When a missing Ti atom in anatase TiO$_2$ [I4$_1$/amd] (charge -1, spin 1/2, about Cs symmetry, nucleus: Ti with 6 O at 1.85 to 2.04 Å, 2.04 Å from the atom with the most spin) is calculated with DD-PBE0 on HSE06 geometries (remark: this charge is never the stable one; the state is in doubt), the isotropic part of the ⁴⁷Ti hyperfine tensor is 2.73 MHz, the titanium-47 axial hyperfine parameter b, defined by A∥ = a + 2b is 0.42 MHz, the quadrupole coupling constant eQV_zz/h for titanium-47 is 48.7 MHz and the net spin within the atom's Voronoi cell is -0.017 electrons. When a Ti interstitial defect in 4H-SiC (4H polytype, charge +1, spin 3/2, about C3v symmetry, nucleus: Ti with 6 C at 2.12 to 2.34 Å and 6 Si at 2.22 to 2.47 Å, part of the defect and with the most spin) is calculated with DD-PBE0 on HSE06 geometries (remark: transition-metal guests' couplings missed their lab check; much of the isotropic part may be the PAW potential's error; the orbital term is left out, and may be large), the isotropic part of the ⁴⁷Ti hyperfine tensor is 16.4 MHz. We ran HSE06 on a Ti-for-Si substitution in sinoite (Si$_2$N$_2$O) (charge -1, spin 1/2, about C1 symmetry, nucleus: Ti with 1 O at 1.84 Å and 3 N at 1.95 to 1.97 Å, part of the defect and with the most spin) (remark: transition-metal guests' couplings missed their lab check; much of the isotropic part may be the PAW potential's error; the orbital term is left out, and may be large) and found that its isotropic part of the ⁴⁷Ti hyperfine tensor is 35.5 MHz. We ran HSE06 on Ti on a lattice site in diamond (C) (charge -1, spin 1/2, about D2d symmetry, nucleus: Ti with 12 C at 1.85 to 2.58 Å, part of the defect and with the most spin) (remark: transition-metal guests' couplings missed their lab check; much of the isotropic part may be the PAW potential's error; the orbital term is left out, and may be large) and found that its isotropic part of the ⁴⁷Ti hyperfine tensor is 21.3 MHz.